First-principles data

1. α-cristobalite SiO2(101) surface with 4.9 single silanol groups per nm², loss peak (mostly the O-H stretch of weakly hydrogen-bonded OH bonded to Si; the lower in wavenumber of 2 such) in the infrared difference spectrum (after less before, reacting groups only, field normal to the surface, 20 cm-1 line width) of the step O-H* + BCl3 → O-BCl2* + HCl, 1.6 nm² cell: r2SCAN+rVV10 (remark: not checked against measurements; the product may have lower forms) per-cell reduction in infrared intensity IIR, from peak height as a single-line equivalent 1.0 km/mol
2. aqueous equilibrium [Bi(C2H8NO)(OH)(H2O)5]³⁺ ⇌ [Bi(C2H7NO)(OH)(H2O)3]²⁺ + 2 H2O + H⁺, ligand, in any protonation state: ethanolamine: ωB97M-V/C-PCM//B3LYP-D4 with no outer waters and a literature proton hydration energy (remark: the same calculation in ωB97M-V/SMD missed its lab check) pKa value at 25 °C -8.1
3. [Hg(C5H7O2)(H2O)3]⁺ in aqueous solution, roughly seesaw, singlet, ligand bound by 1 C; ligand, in any protonation state: acetylacetonate: B3LYP-D4/C-PCM with no outer waters largest harmonic wavenumber 3840 1/cm
4. amorphous In-Zn oxide (In:Zn = 5:1), O atom (bonded to 3 In and 1 Zn at 1.98 to 2.28 Å), defect-free, quenched sample 5: r²SCAN (remark: such values missed their lab check; a learned potential made the glass) NQCC C_Q for ¹⁷O 1.58 MHz, η (EFG) 0.70
5. V_N–F complex near the Si3N4/polar GaN interface, 5.1 Å into the amorphous Si3N4 from interface 1, the Ga face, (0001), of GaN against Si3N4: HSE06 (remark: one site in one model; includes a wider rearrangement of the stack; not checked against measurements) binding energy Eb referenced to an isolated F atom, positive for a bound state, with the defect charge unchanged at +1 1.83 eV, binding energy Eb referenced to an isolated F atom, positive for a bound state, with the defect charge unchanged at 0 1.96 eV, fluorine binding energy referenced to the isolated atom (Fermi energy at the center of the GaN bandgap, positive if favorable) 4.10 eV, F binding energy relative to the gas-phase atom (positive when bound, electron chemical potential at the GaN CBM) 1.85 eV
6. reaction SiCl2(CH3)(N(CH3)2) + HCl → SiCl3N(CH3)2 + CH4 in the gas phase: ωB97X-D3(BJ) singlet TS entropy relative to isolated reactants (T = 298 K, p = 1 bar) -159.1 J/(mol K), change in zero-point energy on going from the free reactants to the singlet transition state 5.1 kJ mol⁻¹
7. c-indium oxide, substitutional carbon on the oxygen site, net spin 0 μB at charge +6 and 1 μB at charge +5: HSE06 (remark: it has rearranged away from the named sites; one charge is never the lowest (negative U); an unsure charge correction; from an extrapolated curve; such barriers missed their lab check, and real ones can be far lower) classical activation energy for electron capture at charge +6, from the CC diagram 0.22 eV, electron capture barrier from Marcus theory (initial charge state +6) 0.16 eV
8. w-AlN:Fe with Fe at 8.33% of cation sites, stress-free, one quasi-random Al44Fe4N48 cell, lowest unconstrained path found for polarization reversal in 48 formula units: HSE06 on r2SCAN+rVV10 geometries (remark: not checked against measurements) polarisation switching barrier 87.6 meV per formula unit
9. MgO (Fm-3m), Na on Mg's site, charge 0, spin 1/2, about Cs symmetry, nucleus: O with 5 Mg at 2.02 to 2.12 Å and 1 Na at 2.21 Å, 3.09 Å from the atom with the most spin: PBEsol on HSE06 geometries (remark: HSE06, which gave the structure, may spread the hole too far; its structure isn't quite that of the measured centre) isotropic ¹⁷O HFCC -1.19 MHz, anisotropic ¹⁷O hyperfine coupling constant b (A∥ = a + 2b) -6.83 MHz, ∫(ρ↑ − ρ↓) dV over the atom's Voronoi cell 0.045 electrons
10. Si_Ge-doped rutile-type GeO2 (P42/mnm) at 2.08% Ge-site occupancy (7.5×10^20 cm^-3), periodic array of neutral dopants, at the undoped r2SCAN lattice, no spin-orbit coupling: r²SCAN (remark: not checked against measurements) shift of the valence band maximum on doping, referenced to the host atomic cores 0.014 eV, unfolded spectral weight of the valence band maximum 99 %, silicon character of the valence band edge 0.0 %, ΔE_CBM (doped minus undoped, host cores aligned) 0.015 eV, unfolded spectral weight of the conduction band minimum 100 %, projection of the CBM state onto Si 0.6 %
11. Al(CH3)3Cl adsorbed on Rh(100): r2SCAN+rVV10//rev-vdW-DF2 (remark: the same calculation in rev-vdW-DF2 missed its lab check) reaction energy to form it from solid aluminum and gaseous CH4, HCl and H2 -0.66 eV
12. unpassivated clean GaSb(110) surface, reaction Si (adatom) + Ga (top layer) → Si (top layer) + Ga (adatom) (incorporation of an adatom), 1.58 nm² cell: rev-vdW-DF2//r2SCAN+rVV10 (remark: not checked against measurements) E_incorp (negative if energetically favourable) -0.77 eV
13. a Ge dangling bond (backed by two Si and one Ge) with added F near the interface of SiO2 on relaxed Si0.75Ge0.25(001), 0.9 Å into the Si0.75Ge0.25 from interface 1: r²SCAN (remark: one site in one model; the site was built around H, so may be tight; a lower structure may be missing; not checked against measurements) energy of reaction for passivation, with the atomic chemical potential fixed by F2 molecules and EF at the centre of the Si0.75Ge0.25 band gap (negative if energy is released) -4.09 eV, reaction energy for defect + HF → passivated defect + 1/2 H2 (negative if exothermic), Fermi level at midgap of Si0.75Ge0.25 -1.28 eV
14. the reaction ZrCp2Cl2* → Zr(cyclo[CCHCHCHCH])CpCl2* + H* on Si-terminated ZrSi2(021) (axes c < a < b): r2SCAN+rVV10//rev-vdW-DF2 (remark: the same calculation in rev-vdW-DF2 missed its lab check; the barrier may be far too high, as the path may not begin at the reactant's lowest pose) barrier height from the adsorbed reactant to the transition state 1.17 eV, transition-state energy referenced to the vapor-phase reactant 0.08 eV
15. monoclinic ZrO2 (P21/c), F on O's site next to Hf on Zr's site, charge 0, spin 1/2, on the O site with 3 Zr at a mean 2.09 Å, about C1 symmetry, nucleus: O with 4 Zr at 2.16 to 2.26 Å, 4.0 Å from the atom with the most spin: DD-PBE0 on HSE06 geometries isotropic ¹⁷O HFCC -0.57 MHz, anisotropic ¹⁷O hyperfine coupling constant b (A∥ = a + 2b) -2.51 MHz, CQ(¹⁷O) -0.60 MHz, ∫(ρ↑ − ρ↓) dV over the atom's Voronoi cell 0.027 electrons
16. amorphous oxide of In and Ga in the atomic ratio 2:1, Ga atom (bonded to 5 O; 3.13 Å from the defect) at interstitial H (charge -1; as a hydroxyl; nearest metals Ga at 2.4 Å, In at 2.5 Å, In at 2.7 Å, In at 2.7 Å and In at 2.8 Å): HSE06 on r2SCAN geometries (remark: such values missed their lab check; a learned potential made the glass; metals trap two of the electrons, and in HSE06 such forms are almost never as stable as charge +1) ⁷¹Ga quadrupole coupling C_Q (eQV_zz/h) -15.7 MHz
17. SiH2 adsorbed on Ni-terminated δ-Ni2Si(100) (axes b < a < c) precovered with 13.4 Si per nm², 1.05 nm² cell: optB88-vdW//rev-vdW-DF2 (remark: the same calculation in rev-vdW-DF2 missed its lab check on clean surfaces) formation energy ΔEf with respect to gaseous SiH4 and H2 -0.48 eV, E_ads − E_ads(clean surface), positive if weaker 0.55 eV
18. protolytic elimination of CH3OH from Hf(CH3O)(NH2)3 + NH3 to form Hf(NH2)4 in the gas phase: CCSD(T)//ωB97X-D3(BJ) (remark: the same calculation in ωB97M-V missed its lab check on activation energies; the saddle lies below the separated products; its basis overbinds saddles with such heavy atoms, so the barrier is probably too low) enthalpy of the singlet transition state relative to the separated reactants at 298 K 33.0 kJ mol⁻¹
19. amorphous In-Zn oxide (In:Zn = 1:2), Zn atom (bonded to 5 O; to 6 O without the defect; 2.36 Å from the defect) at an O vacancy holding one H (charge +1; as H on metal; the missing O was bonded to 4 Zn; nearest metals Zn at 1.8 Å, Zn at 1.8 Å, Zn at 2.0 Å, Zn at 2.4 Å and Zn at 3.1 Å): LAK on r2SCAN geometries (remark: such values missed their lab check; a learned potential made the glass) QCC C_Q for Zn-67 -24.2 MHz
20. monoclinic HfO2 (P21/c), Lu on Hf's site next to W on Hf's site, charge -1, spin 1, about C1 symmetry, nucleus: Lu with 7 O at 2.15 to 2.35 Å, part of the defect, 3.3 Å from the atom with the most spin: HSE06 ∫(ρ↑ − ρ↓) dV over the atom's Voronoi cell 0.001 electrons, atomic s spin population ρs (PAW sphere) 0.001 electrons, f-electron spin density integrated over the atomic PAW sphere 0.001 electrons
21. rutile germanium dioxide (P4_2/mnm), substitutional cadmium on the germanium site, charge -1, spin 1/2, about D2h symmetry, nucleus: Ge with 6 O at 1.85 to 1.91 Å, 3.45 Å from the atom with the most spin, mean of 4 alike: HSE06 (remark: the isotropic part lacks core polarization) isotropic ⁷³Ge hyperfine constant 3.99 MHz, ⁷³Ge dipolar hyperfine constant T (A∥ = a_iso + 2T) -0.13 MHz
22. Ta2AlC (P6_3/mmc), niobium diffusion by exchange with a vacancy, on Al's site, paired with a vacancy of Al: PBEsol on r2SCAN geometries (remark: not checked against measurements) solute–vacancy binding enthalpy at 0 K (positive when the pair is bound) -0.06 eV
23. β-Si3N4(0001) with 6.0 NH2 and 6.0 NH per nm², etch step (*N)2SiF2 + HBr(g) → (*N)SiBrF2 + *NH (HBr breaking the Si-N back bond; once the site has reacted with 1 HF; the site also has a dative bond to *NH2), 1.50 nm² cell: ωB97M-V//r2SCAN+rVV10 (remark: not checked against measurements; a proton is already shared or passed in the adsorbed state) adsorption energy before reaction (negative if bound) -1.15 eV
24. O interstitial at the Σ3 (112)[1-10] symmetric tilt grain boundary in CsCl-type IrAl, one solute atom per 0.88 nm²: r²SCAN (remark: not checked against measurements) ΔE_seg for the preferred segregation site, vs an interstitial site in bulk IrAl (<0 = bound) -1.87 eV
25. SiH2I adsorbed on Ni/Si-terminated NiSi(111) precovered with 1.9 dmap per nm², 1.54 nm² cell, dmap: 1-dimethylamino-2-propoxide: r2SCAN+rVV10//rev-vdW-DF2 (remark: the same calculation in rev-vdW-DF2 missed its lab check on clean surfaces; the layer has a lower arrangement that the search missed; the clean surface's cell may differ in width) E_ads − E_ads(clean surface), positive if weaker 0.03 eV
26. a single Mg adatom at a B step (with a triangular microfacet) of Au(111): transition-state theory on RPBE with r2SCAN+rVV10's prefactor (remark: the same calculation in r2SCAN+rVV10 missed its lab check on barriers) per-path rate constant for interlayer hopping down the step at 25 °C 1.5e+08 s⁻¹, per-path rate constant for interlayer hopping down the step at 100 °C 1.1e+09 s⁻¹, per-path rate constant for interlayer hopping down the step at 250 °C 1.1e+10 s⁻¹, per-path rate constant for interlayer hopping down the step at 400 °C 4e+10 s⁻¹
27. gaseous GeMe(OMe)3, name: trimethoxy(methyl)germane: binary-encounter-Bethe (BEB) theory on G0W0 levels//ωB97X-D3(BJ) (remark: not checked against measurements) electron energy at the peak of the ionisation cross section 80 eV
28. one Ca atom on suspended single-layer 1H-WSe2 with a vacancy cluster of one W plus three nearest-neighbour Se atoms, cut from the top face: HSE06+rVV10 on r2SCAN+rVV10 geometries (remark: the same calculation in r2SCAN+rVV10 missed its lab check) depth of the deepest binding site below the free-atom energy (positive if bound) 4.19 eV, ETS (through-sheet penetration, free atom = 0) -3.27 eV, energy at the most stable site relative to an adatom on the pristine sheet -3.44 eV, energy difference between the penetration transition state and an adatom on the pristine sheet, positive if the transition state is higher -2.52 eV
29. CH2C(CH2)NCCH2 adsorbed on the Co/Si-terminated CoSi2(110) surface: optB88-vdW//rev-vdW-DF2 (remark: the same calculation in rev-vdW-DF2 missed its lab check) formation energy referenced to gas-phase CH4, NH3 and H2 4.96 eV
30. O-deficient, Ga-doped monoclinic Hf0.75Zr0.25O2 (P21/c), 12.5% of cation sites holding Ga and 3.12% of O sites empty for charge neutrality, stress-free, one quasi-random Hf21Zr7Ga4O62 cell: r²SCAN (remark: not checked against measurements) shortest pseudocubic lattice parameter 5.117 angstrom, middle pseudocubic lattice parameter 5.125 angstrom, longest pseudocubic lattice constant 5.331 angstrom
31. 3C-SiC:In (F-43m, [In] = 3.0×10²¹ cm⁻³, 6.25% of C sites), periodic array of neutral dopants, at the undoped r2SCAN lattice, no spin-orbit coupling: TASK on r2SCAN geometries (remark: not checked against measurements; the valence band edge is ill-defined) energy of the lowest majority-spin VBM-derived level relative to the undoped VBM -0.590 eV, spectral weight (SW) of the lowest-energy majority-spin level arising from VBM splitting 67 %, ΔE_VBM (doped − undoped, 2nd-lowest sublevel, maj. spin) 1.988 eV, spectral weight of the second-lowest majority-spin level derived from the valence-band edge 24 %
32. anatase TiO2 (I41/amd), Co on Ti's site, net spin 4 μB at charge -1 and 3 μB at charge -2: r²SCAN (remark: this method missed its lab check) ε(1−/2−) − Ev 1.85 eV, Ec − ε(1−/2−) 0.67 eV